DFT results

When knebelite (MnFeSiO<sub>4</sub>) is calculated with r2SCAN+U (on a learned potential's structures, which DFT didn't relax again where its forces were small, with any size correction from that potential's own relaxations), the interstitial Cu migration barrier along the lowest-energy path is 1.276 eV.
When Ca6HfO8 in Fm-3m is calculated with r2SCAN+U ΔSCF, scaled to measurement, the estimated lowest 4f→5d absorption energy of Ce³⁺ is 2.59 eV.